First-principles data

When [Ni(HO2)(H2O)5]⁺(aq) (octahedral, triplet, ligand bound by 1 O, protonated at O; ligand, in any protonation state: peroxide) is calculated with B3LYP-D4/C-PCM with 12 explicit outer waters, the mean bond length from Ni to the ligand's O is 2.042 Å, the mean bond length from Ni to water is 2.112 Å, the number of hydrogen bonds donated to the outer waters is 10 and the number of hydrogen bonds accepted from the outer waters is 5.
When [Ni(H2PO2)(H2O)5]⁺(aq) (octahedral, triplet, ligand bound by 1 O; ligand, in any protonation state: hypophosphite) is calculated with B3LYP-D4/C-PCM with 12 explicit outer waters, the mean bond length from Ni to the ligand's O is 2.088 Å, the mean bond length from Ni to water is 2.111 Å, the number of hydrogen bonds donated to the outer waters is 9 and the number of hydrogen bonds accepted from the outer waters is 7.